DFT results

| Crystal | Space group | Theory | Remark | Formation energy from the elements [eV atom⁻¹] |
|---|---|---|---|---|
| NiMo6Se8 | R-3 | DFT-PBE | doubtful: it includes the strain energy of another functional's geometry | -0.41 |
| Pb6Cr2Mo | C222 | PET-OMat-S (machine-learned potential) | not the ground state | 0.63 |
| Ge9Si | Imm2 | DFT-r2SCAN | doubtful: it includes the strain energy of another functional's geometry | 0.01 |
| ZnMgSe2 | P3m1 | DFT-r2SCAN | - | -1.14 |